DFT-HSE06 gives CaAu$_{2}$GeSe$_{4}$ [#23] a calculated monolayer band gap of 2.98 eV.